{"formula": "Sr3AsClBr2", "sg": "No. 123", "xc": "MS-B86bl", "cell volume per atom [Å³/atom]": 35.7}